Calculated properties

Crystal  System  Method  Remark  Reaction threshold energy from thermochemistry at 0 K [eV]
gas-phase dissociative electron attachment e⁻ + TiCl2(NMe2)2 → TiCl2(NMe2)⁻ + NMe2  -  r2SCAN-D4//ωB97X-D3(BJ)  not checked against measurements  2.21
gas-phase dissociative electron attachment e⁻ + YH(NHMe)2 → YH(NHMe) + NHMe⁻  -  B2GP-PLYP-D3(BJ)//ωB97X-D3(BJ)  not checked against measurements  3.56
gas-phase dissociative ionization e⁻ + GeMe(OMe) → GeMe + OCH3⁺ (rearranged) + 2 e⁻  -  CCSD(T)//ωB97X-D3(BJ)  not checked against measurements  11.09
gas-phase ion-pair formation e⁻ + Ni(CO)3(py) → Ni(CO)3⁻ + pyridine⁺ + e⁻  py: pyridine  PBE0-D3(BJ)//ωB97X-D3(BJ)  not checked against measurements; the double hybrid and the other functionals disagree  8.46
gas-phase ion-pair formation e⁻ + SiH3(hmds) → SiH3⁻ + hmds⁺ (rearranged) + e⁻  hmds: bis(trimethylsilyl)amido  B2GP-PLYP-D3(BJ)//ωB97X-D3(BJ)  not checked against measurements  8.92
the gas-phase dissociative electron attachment e⁻ + AsH2Ph → AsH2⁻ + Ph  -  B2GP-PLYP-D3(BJ)//ωB97X-D3(BJ)  not checked against measurements  2.02
dissociative attachment process e + SiClBrI₂ → I + SiClBrI⁻ in the gas phase  -  r2SCAN-D4//ωB97X-D3(BJ)  not checked against measurements  -0.10
gas-phase ion-pair formation e⁻ + InMe2(OtBu) → InMe(OtBu)⁺ + CH3⁻ + e⁻  -  r2SCAN-D4//ωB97X-D3(BJ)  not checked against measurements  8.80
gas-phase dissociative ionization e⁻ + RuMeCl3 → RuMeCl2 + Cl⁺ + 2 e⁻  -  PBE0-D3(BJ)//ωB97X-D3(BJ)  not checked against measurements; a ground state's spin is unsure  15.50
process CHBrI(g) + e⁻ → CHBr(g) + I⁺(g) + 2e⁻  -  PBE0-D3(BJ)//ωB97X-D3(BJ)  not checked against measurements; a ground state's spin is unsure  13.05
the gas-phase dissociative electron attachment e⁻ + IrF2Cl2 → IrFCl2⁻ + F  -  r2SCAN-D4//ωB97X-D3(BJ)  not checked against measurements  0.81
dissociative attachment process e + SnH₂F₂ → F + SnH₂F⁻ in the gas phase  -  B2GP-PLYP-D3(BJ)//ωB97X-D3(BJ)  not checked against measurements  2.69
gas-phase dissociative electron attachment e⁻ + IrCp → Ir⁻ + Cp  -  PBE0-D3(BJ)//ωB97X-D3(BJ)  not checked against measurements  1.50
gas-phase dissociative electron attachment e⁻ + Mo(acac)2 → Mo(acac) + acac⁻  acac: acetylacetonato  ωB97M-V//ωB97X-D3(BJ)  not checked against measurements; a ground state's spin is unsure  2.77
the gas-phase ion-pair formation e⁻ + Ru(C6H6)(cod) → Ru(cod)⁻ + C6H6⁺ + e⁻  cod: 1,5-cyclooctadiene  PBE0-D3(BJ)//ωB97X-D3(BJ)  not checked against measurements  11.31
electron-induced dipolar dissociation of gaseous GeF(NH₂)₃ into F⁻ and Ge(NH₂)₃⁺  -  PBE0-D3(BJ)//ωB97X-D3(BJ)  not checked against measurements  8.28